DFT results

[RPBE ΔSCF on r2SCAN+rVV10 geometries] bare C54-phase TiSi2(001), C atom (bonded to H, 2 C and Mg; one of 6 alike) of intact adsorbed MgCp2, surface coverage 0.64 nm⁻² (remark: not checked against measurements; the thin slab distorts; the surface is metastable, as it has a lower form; partly dissociated, with a bond stretched by over 18%; a charge-transfer final state, so the main line may lie higher): core-level C 1s binding-energy shift (relative to C bonded to H, 2 C and Mg in gaseous MgCp2, after adding the adsorbate-free surface's work function) = -1.56 eV
[transition-state theory on ωB97M-V//r2SCAN+rVV10] 2×1-reconstructed Si(100) with both atoms of each dimer terminated by one H apiece, reaction Ru(tmm)(CO)3 → Ru(tmm)(CO)2* + CO (Ru(tmm)(CO)3 = tricarbonyl(trimethylenemethane)ruthenium), 1.18 nm² slab cell, gas phase at 10 Pa (remark: r2SCAN+rVV10 missed its lab check on sticking probabilities; with estimated vibrations): Arrhenius activation energy at 250 °C, relative to the adsorbed state = 1.60 eV, log10 of the rate constant from the adsorbed state in s⁻¹ at 250 °C = -1.6, log10 of the reverse rate constant in s⁻¹ at 250 °C = 1.7, lg of the reactive collision probability at the surface at 250 °C = -14.9
[r2SCAN on r2SCAN+rVV10 geometries] isolated slab with 6 metal-atom layers built from bulk P42/nmc Hf0.5Zr0.5O2 in the (001) orientation, indexed on a 3.6 × 3.6 × 5.2 Å cell, Hf and Zr in alternate planes, in-plane lattice relaxed, with areas as cut, bare (remark: not checked against measurements; the film left that phase as it relaxed, and what it became depends on the search): slab energy in excess of the bulk crystal divided by the total area of both surfaces = 0.954 J/m^2, energy measured from that of the bulk P21/c monoclinic structure = 368.1 meV per cation, magnitude of the vacuum potential step across the slab = 0.00 eV
[PBEsol on HSE06 geometries] monoclinic hafnium oxide, Co_i defect, charge +1, spin 1, about Ci symmetry, nucleus: Co with 4 O at 2.00 to 2.04 Å and 2 Hf at 2.48 Å, part of the defect and with the most spin (remark: not checked against measurements): cobalt-59 electric quadrupole coupling constant eQV_zz/h = 143 MHz
[dielectric-dependent range-separated hybrid r2SCAN] 1T-SnS2 (monolayer, free-standing), defect: V_Sn (remark: a charge is only barely stable; such values missed their lab check): (−1/−2) level relative to the valence band maximum = 2.94 eV, (−1/−2) level's depth below the conduction band minimum = 0.64 eV, (-1/-2) transition level referenced to vacuum = -5.08 eV
[rev-vdW-DF2] unfunctionalized Cu2O(111), ordered monolayer of the carboxylic acid C12H22O2 (R-COOH → RCOO* + H*, R = undec-10-enyl, H* on a surface anion), 3.23 molecules per square nanometre, with 1 in the computational cell (remark: not checked against measurements; a non-stoichiometric surface may be more stable; protons moved, so the layer isn't quite the equation's product; includes a rearrangement of the surface): average reaction energy per adsorbate (uncoated surface and gas as reference, negative = favourable) = -2.29 eV, area-normalized reaction energy with respect to the uncoated substrate and the vapor (negative values favorable) = -7.4 eV/nm²
[B3LYP-D4/C-PCM] transition state in the aqueous oxidation of the Ge-H bond of Ge(SiH3)2(OH)-H (a cluster model of SiGe) by peracetic acid, 3 further explicit waters, etchant at 1 mol/L, one-step oxidation; at this point: Ge-O forms, H-O forms, Ge-H breaks, O-O breaks and 2 H transfers: internuclear distance of the scissile Ge–H bond to the leaving group = 1.636 Å, magnitude of the imaginary vibrational frequency = 788 cm-1, Ge···O distance for the bond being formed = 2.997 Å, ∠(forming bond, bond to LG) = 7 degrees
[DD-RSH-CAM] ZB indium arsenide, C_i defect (remark: a lower state may be missing; a further charge may be stable; this method missed its lab check): most positive stable charge state = 1 e, lowest thermodynamically stable charge state = 0.00 e
[RPBE] MnP-type nickel monosilicide, O_i defect, in the lowest-energy configuration along its migration path (remark: a rival form or path lies close; not checked against measurements): trace of the relaxation volume tensor = 13.4 Å3
[HSE06 hybrid DFT] β-Si3N4 (space group P63/m), Cr on Si's site, charge +1, spin 1/2, about Cs symmetry: total spin population on the Cr atoms = 1.18 electrons, total spin population on the N atoms = -0.22 electrons, total spin population on the Si atoms = 0.04 electrons
[scalar-relativistic PBE0] He–Sr pair (neutral atoms, isolated), lowest state found, referenced to the free atoms (remark: not checked against measurements): pair interaction energy at an interatomic distance of 2.2 Å = 0.624 eV, pair interaction energy at an interatomic distance of 2.4 Å = 0.439 eV, pair interaction energy at an interatomic distance of 2.6 Å = 0.319 eV, pair interaction energy at an interatomic distance of 2.8 Å = 0.232 eV, pair interaction energy at an interatomic distance of 3 Å = 0.165 eV, pair interaction energy at an interatomic distance of 3.25 Å = 0.105 eV
[HSE06 (relaxed in HSE06) + transition-state theory with r2SCAN prefactors] oxygen vacancy in amorphous mixed Ga–Zn oxide, metal ratio Ga:Zn = 2:1, structure 1, 168 atoms per cell (remark: a learned potential made the glass; not checked against measurements): log10 of the defect diffusivity in cm²/s, charge +2, 100 °C = -28.5, log10 of the defect diffusivity in cm²/s, charge +2, 200 °C = -22.7, log10 of the defect diffusivity in cm²/s, charge +2, 300 °C = -19.0, log10 of the defect diffusivity in cm²/s, charge +2, 400 °C = -16.4
[RPBE//r2SCAN+rVV10] bare Ru(0001), inhibitor layer of 2,2,6,6-tetramethyl-3,5-heptanedione (enol) (bound by Hthd → C11H19O2* + ½ H2), 1.57 nm² cell (remark: r2SCAN+rVV10 missed its lab check on layers' densities and losses): saturation coverage, until sites run out or further molecules gain over 2.0 eV less than the first = 1.3 molecules per nm²
[HSE06 hybrid DFT] IGZO (space group P2/m), Ga_Zn-O_i pair, Ga and Zn ordered in rows, charge 0, spin 1/2, about C1 symmetry, nucleus: O with 2 Ga at 1.81 to 1.88 Å, part of the defect and with the most spin (remark: this charge is never the stable one): smallest-magnitude principal value of the ¹⁷O hyperfine tensor = 34.1 MHz, principal component of A(¹⁷O) with the second-largest magnitude = 35.5 MHz, principal component of A(¹⁷O) with the largest absolute value = -239 MHz, core correction A_1c to the ¹⁷O Fermi-contact hyperfine coupling = 78.1 MHz
[TASK on r2SCAN+rVV10 geometries] a shorted capacitor of polar (Pca21) Hf0.5Zr0.5O2 (001) between Ti-ended TiN(111) electrodes, 8 cation planes thick, ordered alloy, rock-salt TiN strained to fit the film, abrupt single-domain model, polarization counted from cubic fluorite, with 1/6 O added for each outermost cation at its top interface (remark: not checked against measurements; sensitive to spin): change in mean electron barrier of both interfaces on polarization reversal (P_up − P_down) = 0.24 eV
[r2SCAN meta-GGA] α-quartz silica (space group P3_221), F_O-F_O pair, charge 0, C1 symmetry, atom: the defect's F with the shorter distance to its nearest Si, with 1 Si as neighbours (remark: the structure may be metastable in r2SCAN): Einstein frequency along the stiffest axis (all other atoms fixed) = 748 cm-1, Einstein-oscillator wavenumber ν̃_E for one atom vibrating along its second-stiffest axis in an otherwise rigid lattice = 281 cm-1, single-atom vibrational frequency in the softest direction with all other atoms frozen = 216 cm-1
[HSE06 (relaxed in HSE06)] O vacancy binding two H atoms in amorphous In-Ga-Zn-O (In:Ga:Zn = 5:1:3), site mean (remark: a learned potential made the glass; not checked against measurements): minimum one-step diffusion barrier for H hopping between metal neighbors in the 0 charge state = 0.84 eV
[transition-state theory on r2SCAN+rVV10] amorphous TiO2 surface bearing 4.1 OH groups per nm², HfCl4 adsorbed on a full inhibitor layer of trimethoxy(propyl)silane (bound by Si(nPr)(OMe)3 + H* → SiC5H13O2* + CH4O; 2.0 per nm²), cell footprint 1.46 nm² (remark: not checked against measurements; it binds more strongly between the inhibitors; one patch of a glass that a learned potential made; with estimated vibrations): activation energy for molecular desorption from the Arrhenius equation at 250 °C = 1.43 eV, log10(A_des / s⁻¹) for molecular desorption at 250 °C = 18.5, log10 of the first-order rate constant for molecular desorption in s⁻¹ at 150 °C = 1.4, log10 of the first-order rate constant for molecular desorption in s⁻¹ at 250 °C = 4.7, log10 of the first-order rate constant for molecular desorption in s⁻¹ at 350 °C = 6.9
[GGA-PBEsol] rock salt GaN with Mg on 25% of the cation sites and Ti on 25% of the cation sites, stress-free, one quasi-random Ga24Mg12Ti12N48 cell (remark: not checked against measurements): a = 4.251 Å
[scalar-relativistic r2SCAN] an isolated pair of neutral N and As atoms, lowest electronic state found, spin-unrestricted: number of unpaired electrons (n_α − n_β) at r = 1 Å = 0.00, number of unpaired electrons (n_α − n_β) at r = 1.1 Å = 0.00, number of unpaired electrons (n_α − n_β) at r = 1.2 Å = 0.00, number of unpaired electrons (n_α − n_β) at r = 1.3 Å = 0.00, number of unpaired electrons (n_α − n_β) at r = 1.4 Å = 0.00, number of unpaired electrons (n_α − n_β) at r = 1.5 Å = 0.00
[r2SCAN meta-GGA] amorphous In-Ga-Zn oxide (In:Ga:Zn = 10:1:1), O atom (bonded to 2 In and 1 Zn; 3.65 Å from the defect) at interstitial H (charge +1; as a hydroxyl; nearest metals In at 2.7 Å, In at 2.7 Å, In at 2.8 Å, In at 2.8 Å and In at 2.9 Å) (remark: such values missed their lab check; a learned potential made the glass): ¹⁷O C_Q = 3.98 MHz, quadrupolar asymmetry = 0.45
[r2SCAN+rVV10//rev-vdW-DF2] AlI2(ads) → AlI(ads) + I(ads) on CoAl(110) with mixed Al/Co termination (remark: this method puts whole depositions too far uphill; a bond is so stretched that an adsorbate may be little more than its pieces; the slab's lower magnetic state isn't used): ΔE_rxn (species adsorbed separately) = -0.18 eV
[RPBE on rev-vdW-DF2 geometries] Ru (single atom) / free-standing pristine 1L 1H-TaS2 (remark: not checked against measurements; a trap on the path costs more to leave): permeation barrier across the sheet, referenced to the landing site = 2.24 eV
[ωB97X-D3(BJ)] gaseous HfF3Cl⁺, doublet, cation of: chlorotrifluorohafnium: ZPVE = 0.182 eV, harmonic wavenumber of the lowest-frequency vibration = 53 cm-1, highest normal-mode frequency (harmonic) = 726 cm-1
[RPBE] NiAl(110)/O-terminated α-quartz SiO2(0001) coincidence interface with Al substituted on Ni sites, 1.74 nm² per antisite atom, 15:8 surface unit cells, rotation angle 30°, misfit strains of 2.9% and 0.8% taken up by SiO2 (remark: not checked against measurements; an idealized interface, with no sites tried inside the SiO2; the partner has distorted): E_seg at the most stable segregation site, relative to a substitutional site in bulk NiAl (negative if bound) = -2.41 eV
[HSE06 ΔSCF on r2SCAN geometries] 2H-WSe2 (space group P63/mmc), N on Se's site next to a vacancy of Se, 2H polytype, at the measured lattice, charge -1, atom: Se with 3 W at 2.49 to 2.52 Å, 3.5 Å from the defect (remark: such values missed their lab check, which had only other elements; the ground state's spin is unsure): Se 3d core-level shift relative to the perfect crystal = -0.48 eV
[r2SCAN-D4/SMD//B3LYP-D4] oxidative attack of aqueous HO2⁻ on the Ge–Si bond of the Ge(SiH3)(OH)2–SiH3 cluster model of SiGe, 1 further explicit water, etchant at 1 mol/L, multistep oxidation (remark: this method missed its lab check; with so few waters the separated reactants lie too high, so the etchant seems too reactive; ωB97M-V's barriers for Ge and SiGe are far above those from measured etch rates): ΔG‡ at 25 °C (maximum rise in G from the reactants or any prior minimum) = 20.4 kJ mol⁻¹, log₁₀(k_TST/s⁻¹) per bond (25 °C, [etchant] = 1 M) = 9.2
[r2SCAN meta-GGA] amorphous GaZnO_x (Ga/Zn = 5/1), O atom (bonded to 2 Ga and 1 Zn; 2.64 Å from the defect) at interstitial H (charge -1; as H on metal; nearest metals Ga at 1.6 Å, Ga at 2.4 Å, Ga at 2.9 Å, Ga at 3.0 Å and Zn at 3.1 Å) (remark: such values missed their lab check; a learned potential made the glass; usually not the lowest form at this charge): ¹⁷O C_Q = 5.25 MHz, quadrupolar asymmetry = 0.18
[r2SCAN+rVV10] gadolinium-doped tetragonal Hf0.5Zr0.5O2 (space group P42/nmc) with Gd on 6.25% of its cation sites and compensating vacancies on 1.56% of its O sites, in-plane lattice fixed to the polar phase's (001) plane at +1% biaxial strain, most stable orientation of this phase, one Hf15Zr15Gd2O63 special quasirandom structure (remark: this method missed its lab check; the tetragonal cell is distorted, and is tetragonal only on average): mean static relative permittivity at constant strain = 31.9, static permittivity normal to the film at fixed strain, with its fourfold axis in the film's plane = 38.0, lowest principal static κ at fixed strain = 20.7, intermediate principal static dielectric constant (strain-clamped) = 36.3, largest principal static ε_r at constant strain = 38.7
[r2SCAN meta-GGA] aluminum- and scandium-doped Pca2_1 ZrO2 with the two dopants on 3.12% and 3.12% of the cation sites respectively and 1.56% of the O sites vacant for charge compensation, stress-free boundary conditions, one quasirandom Zr30AlScO63 simulation cell, whole-cell polarization switching that swaps polar and spacer layers (remark: not checked against measurements): energy barrier for polarization reversal = 35.3 meV per formula unit, energy difference between the reversed and initial states at fixed dopant positions = 21.6 meV per formula unit, half the switched polarization along c = 45.2 μC/cm²
[r2SCAN+rVV10//rev-vdW-DF2] the reaction SiH* → H* + Si* on Rh(111) precovered with 7.9 CO per nm², 1.01 nm² cell (remark: not checked against measurements; the slab's lower magnetic state isn't used): ΔE_rxn (species adsorbed separately) = 0.19 eV
[r2SCAN meta-GGA] Si on In's site with added H near the interface of amorphous HfO2 on amorphous In2O3, 3.1 Å into the amorphous In2O3 from interface 1 (remark: one site in one model; includes a wider rearrangement of the stack; not checked against measurements): E_b (positive if bound) vs. interstitial H 4.9 Å into amorphous In2O3, E_F at the valence band maximum of amorphous In2O3 = -0.25 eV, H binding energy relative to interstitial H 4.9 Å into a-In2O3, positive if bound, E_F at midgap of a-In2O3 = -0.35 eV, E_bind (> 0 if bound) relative to interstitial H 4.9 Å into amorphous In2O3, E_F at CBM (a-In2O3) = -0.43 eV